Simulation summary

With HSE06, we obtain for Ru_Cd in wurtz-stannite Cu2CdSiSe4 (1 out of 4) a substitution energy E_sub of 2.7 eV.

Calculations on the (100) surface of Ni3Cu4 (C2/m) (4.1 Å film) with PBEsol yield a γ_surf of 2.1 J/m^2.

Calculations on NaSr2Pb2B3N6 (Fmmm) with HISS yield an atomic volume of 15 Å³/atom.

Calculations on the (10-11) facet of rhombohedral Hf-Zn compound Hf6Zn7 (R-3m, no. 166) (13.3 Å thick film) with vdW-DF3-opt2 yield a N(E) within ~0.2 eV of EF of 0.965 states/eV per atom.

With PBEsol, we obtain for H_O in tetragonal lanthanum bismuth oxide La2BiO2 (I4/mmm, no. 139) (1 out of 10) a N(E) within ~0.4 eV of EF of 0.180 states/eV per atom.

Calculations on a 2D slab of orthorhombic Sc2O2ClBr (Pmm2, no. 25) (number of layers: 2) with r²SCAN+D3(BJ) yield an electron effective mass m* of 1.17 mₑ.

With HISS, we obtain for O_F (site 1 of 3) in monoclinic calcium palladium fluoride CaPdF5 (C2/c, no. 15) (5% O doping) (remark: doubtful: a missing or small moment may come from starting with too little spin, or none) a M_tot per cell of 1 μ_B and a maximum local spin moment of 0.705 μ_B.

With HLE16, we obtain for V_Sr^{0} in triclinic barium strontium chromium fluoride BaSr2CrF8 (P-1, no. 2) (36-atom host supercell) a M_tot per cell of 10 μ_B and a maximum local spin moment of 3.912 μ_B.